DFT results

Sr4Mg3Zn2 [C2/m], (110) surface, 8.5 Å film / PET-OMat-S (machine-learned potential) / surface energy σ: 0.5 J m⁻²
CaPtAl [P4/nmm, #129], (100) surface, film thickness 4.2 Å / DFT (r2SCAN) / surface energy σ: 1.0 J m⁻²
HfZr<sub>2</sub>Zn<sub>3</sub> [P4/mmm, #123], (110) surface, film thickness 4.6 Å / AM05 (remark: doubtful: it includes the strain energy of another functional's geometry) / surface energy σ: 2.1 J m⁻²
imiterite (Ag2HgS2) [P21/c], (010) surface, 11.8 Å film / HSEsol (remark: doubtful: it includes the strain energy of another functional's geometry) / surface energy σ: 0.5 J m⁻²
Rh<sub>2</sub>CoSe<sub>6</sub> [C2/m, #12], (100) surface, film thickness 9.1 Å / DFT (r2SCAN) / surface energy σ: 0.7 J m⁻²
Ca<sub>5</sub>LaN<sub>4</sub> [C2/m, #12], (010) surface, film thickness 5.4 Å / DFT (r2SCAN) / surface energy σ: 1.1 J m⁻²
HgZnTe<sub>2</sub> [I-42d, #122], (110) surface, film thickness 11.1 Å / DFT (r2SCAN) / surface energy σ: 0.2 J m⁻²
Hf<sub>2</sub>CoNi<sub>6</sub> [C2/m, #12], (001) surface, film thickness 11.9 Å / optPBE-vdW (remark: doubtful: it includes the strain energy of another functional's geometry) / surface energy σ: 2.3 J m⁻²
HfFeIrGa [F-43m, #216], (110) surface, film thickness 8.7 Å / DFT (PBEsol) / surface energy σ: 2.2 J m⁻²
AgSnMnTe3 [P21/m], (100) surface, 15.1 Å film / hybrid DFT (HSE06) (remark: doubtful: it includes the strain energy of another functional's geometry) / surface energy σ: 0.2 J m⁻²
Hf<sub>3</sub>ZrN<sub>3</sub> [R3m, #160], (11-20) surface, film thickness 8.0 Å / DFT (PBEsol) / surface energy σ: 2.6 J m⁻²
BaGa3Al [I4mm], (100) surface, 9.1 Å film / hybrid DFT (HSE06) (remark: doubtful: it includes the strain energy of another functional's geometry) / surface energy σ: 0.8 J m⁻²
Nb<sub>8</sub>Ir [I4/mmm, #139], (100) surface, film thickness 19.4 Å / hybrid DFT (HSE06) (remark: doubtful: it includes the strain energy of another functional's geometry) / surface energy σ: 3.0 J m⁻²
Ti<sub>3</sub>Ir<sub>2</sub>Pd [P4/mmm, #123], (110) surface, film thickness 8.1 Å / DFT-LDA (remark: doubtful: it includes the strain energy of another functional's geometry) / surface energy σ: 2.6 J m⁻²
CsCuS [Cmcm], (100) surface, 5.3 Å film / hybrid DFT (HSE06) / surface energy σ: 0.2 J m⁻²
PdNiTe [Pnma, #62], (010) surface, film thickness 3.7 Å / PET-OMat-S (machine-learned potential) / surface energy σ: 0.6 J m⁻²
Zr<sub>2</sub>VC [P6<sub>3</sub>/mmc, #194], (11-20) surface, film thickness 4.8 Å / r2SCAN+D3(BJ)-ATM (remark: doubtful) / surface energy σ: 2.2 J m⁻²
InAl<sub>4</sub>N<sub>5</sub> [I-4, #82], (100) surface, film thickness 7.1 Å / PBEsol+D3 (remark: doubtful: it includes the strain energy of another functional's geometry) / surface energy σ: 3.9 J m⁻²
Ti<sub>2</sub>Rh<sub>6</sub>B [Fm-3m, #225], (111) surface, film thickness 13.5 Å / r2SCAN+rVV10 / surface energy σ: 2.8 J m⁻²
WFe<sub>2</sub>Ni [I-4m2, #119], (100) surface, film thickness 5.4 Å / DFT (r2SCAN) / surface energy σ: 2.9 J m⁻²
Ag<sub>3</sub>Te [Pm-3m, #221], (111) surface, film thickness 9.8 Å / DFT (r2SCAN) / surface energy σ: 0.4 J m⁻²
SrCuPtGe<sub>2</sub> [I-4m2, #119], (100) surface, film thickness 10.7 Å / hybrid DFT (HSE06) (remark: doubtful: it includes the strain energy of another functional's geometry) / surface energy σ: 0.9 J m⁻²
NbCr [Pm-3m, #221], (110) surface, film thickness 8.7 Å / MACE-MPA-0 (machine-learned potential) / surface energy σ: 2.1 J m⁻²
HfZrSbAs [P-6m2, #187], (11-20) surface, film thickness 9.7 Å / SCAN+rVV10 (remark: doubtful: it includes the strain energy of another functional's geometry) / surface energy σ: 1.7 J m⁻²